DFT (r2SCAN) predicts that Ga2SrTe4 (space group #66) (elements: Ga and Te) has an energy of the cheapest swap of Ga and Te of 3.87 eV.

DFT (r2SCAN) gives ordered Ga0.75Al0.25P (space group #121) a bulk modulus of 88 GPa.

DFT (r2SCAN) predicts that the (100) face of orthorhombic lanthanum dititanate (space group #36) has an adsorption energy of whole H2 in r2SCAN of -0.12 eV.

r2SCAN+rVV10 predicts that copper chromium selenophosphate (CuCrP2Se6) (space group #14) has a formation energy of -0.34 eV per atom.

DFT (r2SCAN) gives the (10-14) face of LN-type zinc metastannate (remark: may be polar) a surface energy of 1.60 J/m².

DFT (r2SCAN) gives Rh2CeGeSi (space group #107) a magnetic moment of 0.00 μB per atom.

HSE06+D3 gives boron nitride (BN) (space group #42) a magnetic moment of 0.00 μB per atom.

DFT (r2SCAN) predicts that the (0001) face of rubidium thulium double tungstate (RbTmW2O8) (space group #164) (remark: on (0001), next to O and W) has an energy of H2's fragments side by side in r2SCAN of 1.07 eV.

r2SCAN+rVV10 gives CdCu2Sm2 (space group #127) a volume of 21.5 Å³ per atom.

r2SCAN+rVV10 predicts that Pt2Ba3O7 (space group #9) (remark: the magnetic order is undecided) has a magnetic moment of 0.08 μB per atom.

DFT (r2SCAN) gives α-cadmium orthotellurate an electronic permittivity by r2SCAN of 4.49.

r2SCANh predicts that Zn11GeMo12O48 (space group C2) has a computed band gap of 1.12 eV.